amorphous InGaZnO4 of low density (5.24 g/cm³), Ga atom (bonded to 4 O at 1.82 to 1.90 Å), defect-free, quenched sample 1
functional: r²SCAN
remark: such values missed their lab check; a learned potential made the glass; the sign means little, as η is near 1
⁷¹Ga quadrupolar coupling constant C_Q: -10.8 MHz
asymmetry parameter of the nuclear quadrupole interaction: 0.99